Task: estimate the transition-state theory on rev-vdW-DF2//r²SCAN+rVV10 result for the reaction [C6H13S]* + HfCl4 → Cl* + [C6H13S]HfCl3 at a full inhibitor layer of hexanethiol (bound by HexSH → C6H13S* + ½ H2; 6.1 per nm²) on bare Cu(111) surface (1.48 nm² cell, gas at 10 Pa) (remark: not checked against measurements; from a constrained structure, not a true saddle; with estimated vibrations).
Answer: common logarithm of the forward reaction rate coefficient (per second, from the adsorbed state) at 250 °C -21.7

Task: estimate the transition-state theory on rev-vdW-DF2//r²SCAN+rVV10 result for the reaction [C5H14NSi]* + GaMe3 → Me* + [C5H14NSi]GaMe2* (GaMe3 = trimethylgallium) at a full inhibitor layer of (dimethylamino)trimethylsilane (bound by SiMe3(NMe2) → SiC5H14N* + ½ H2; 2.0 per nm²) on bare Mo(110) surface (1.54 nm² cell, gas at 10 Pa) (remark: not checked against measurements; from a constrained structure, not a true saddle; with estimated vibrations).
Answer: common logarithm of the forward reaction rate coefficient (per second, from the adsorbed state) at 250 °C 4.7

Q: What does transition-state theory on ωB97M-V//r²SCAN+rVV10 give for the reaction O-H* + HfCp2Cl2 → O-Hf(C5H5)Cl2* + CpH (HfCp2Cl2 = dichlorobis(cyclopentadienyl)hafnium) at a full inhibitor layer of butanethiol (bound by BuSH + OH* → C4H9S* + H2O; 3.3 per nm²) on amorphous HfO2 with 6.7 OH/nm² (1.19 nm² cell, gas at 10 Pa) (remark: not checked against measurements; a surface atom is drawn up, over an unknown barrier; from a constrained structure, not a true saddle; one patch of a glass that a learned potential made; with estimated vibrations)?
A: The common logarithm of the forward reaction rate coefficient (per second, from the adsorbed state) at 250 °C is -12.3.

Task: estimate the transition-state theory on optB88-vdW//r²SCAN+rVV10 result for the reaction O-H* + Mo(NtBu)2(NMe2)2 → O-Mo(NtBu)(NHtBu)(NMe2)2* (Mo(NtBu)2(NMe2)2 = bis(tert-butylimido)bis(dimethylamido)molybdenum) on hydroxylated monoclinic ZrO2(-111), with 4.5 bridging OH per nm² (1.33 nm² cell, gas at 10 Pa) (remark: r2SCAN+rVV10 missed its lab check on sticking probabilities; includes a rearrangement of the surface).
Answer: common logarithm of the forward reaction rate coefficient (per second, from the adsorbed state) at 250 °C 9.8